DFT results

According to DFT-LDA, CuLi2Sb [P63/mmc, #194] has an enthalpy of formation of -0.4 eV/atom.